DFT results

Sr2LaRuO6 (strontium lanthanum ruthenium oxide) (R-3) was studied in PBEsol+DMFT (remark: not the ground state), where its largest screened d-shell local moment in the paramagnetic phase equals 2.405 Bohr magnetons and its highest instantaneous on-site magnetic moment of the d electrons equals 2.712 Bohr magnetons.
intermetallic Mg3Hf3NiPd5 (Cmm2) (at 4 GPa) was studied in DFT (r2SCAN), where its cell volume per atom equals 16.5 Å³/atom.
Within BEEF-vdW, SnGeSeTe (R3m) (+3% biaxial strain in the (0001) plane, other dimensions held) is found to have a strain energy per atom of 13.46 meV per atom and an average in-plane stress (tensile positive) of 2.294 GPa.
In2SSe2 (Imm2) was studied in hybrid DFT (HSE06), where its cell volume per atom equals 29.4 Å³/atom.
Y3Bi5O4 (yttrium bismuth oxide) (C2) was studied in DFT-PBEsol, where its wavenumber of the lowest-lying optical phonon at the Brillouin zone centre (negative if imaginary) equals -211.6 1/cm.
Within GFN1-xTB (tight binding), zinc-blende GaN (-2% biaxial strain in the (110) plane) is found to have a strain energy per atom of 6.693 meV per atom and an average in-plane stress (tensile positive) of -4.253 GPa.
In2SbGaAlAs5 (Cm) was studied in DFT (r2SCAN), where its calculated bandgap equals 0.40 eV.
C49 HfGe2 (+1.5% biaxial strain in the (001) plane) was studied in DFT (r2SCAN), where its wavenumber of the lowest-lying optical phonon at the Brillouin zone centre (negative if imaginary) equals 70.43 1/cm.
In3Ga2P3As2 (Imm2) (+2% biaxial strain in the (001) plane) was studied in DFT-PBEsol, where its wavenumber of the lowest-lying optical phonon at the Brillouin zone centre (negative if imaginary) equals 49.70 1/cm.
Within hybrid DFT (HSE06), V2MoN3 (vanadium molybdenum nitride) (R32) (on the lattice of Ta2MoN3) is found to have a density of states N(E) averaged over approximately EF ± 0.2 eV of 0.348 states/eV per atom.
intermetallic PtNi5Sn2 (I4/mmm) was studied in hybrid DFT (HSE06) (remark: doubtful: it includes the strain energy of another functional's geometry), where its E_form equals -0.24 eV per atom.
Within SevenNet-l3i5 (machine-learned potential), Rb6OTe2 (P-3m1) is found to have an E_form of -1.02 eV per atom.